DFT results

ordered CrTa0.5Nb0.5F6 [I4/mmm] by DFT-PBEsol (remark: doubtful: the cell and its end members may not have kept one structure) → energy relative to the composition-weighted average of CrTaF6 and CrNbF6 in their P4/mmm forms -10.11 meV per atom